First-principles data

An H atom (neighbours Ga at 2.09 Å (which has 3 O); nearest O at 2.67 and 2.75 Å; H at 0.774 Å) at an O vacancy holding two H (charge +1; as H2; the missing O was bonded to 2 In and 1 Ga; nearest metals In at 2.1 Å, Ga at 2.3 Å, In at 3.0 Å, Ga at 3.7 Å and Ga at 3.8 Å) in a-InGaZnO4 was studied in HSE06 on r²SCAN geometries (remark: a learned potential made the glass; it may ionize in a larger cell; this form is never the stable one in HSE06), where its N_s↑ − N_s↓ in the atom's PAW sphere equals -0.003 electrons.